DFT results

A Sn(Ga) center in ordered Ga0.875Al0.125As (F-43m, no. 216) (chemically ordered alloy, 4a site, 4 As neighbors, mean bond length 2.46 Å) was studied in HSE06, where its r_min(Sn–As), charge state q = +1 equals 2.58 Å and its magnitude of the Sn displacement from its lattice site for defect charge +1 equals 0.02 Å.